[r²SCAN] Fe₂Ni(151) [Cmcm]: surface energy γ = 2.43 J m-2